Simulation summary

Compound & Space group & Theory & Result \\
\hline
CuCoRuTi$_3$ & P4mm, tetragonal & r2SCAN & density of states within about 0.4 eV of the Fermi energy 0.855 states/eV per atom \\
LiCdI3 & C2/m & HSE06+D3 & minimum first-shell coordination distance d$_{min}$ of Li 2.837 Å; longest Li bond length in the first coordination shell 3.087 Å \\
Na3LuCl6 & R3 & PBEsol+SOC & hole effective mass m$_h$* harmonically averaged over directions 1.400 mₑ \\
In$_4$P$_2$NSb & Pmm2, orthorhombic & PET-OMat-S (machine-learned potential) & E$_f$ -0.02 eV/atom \\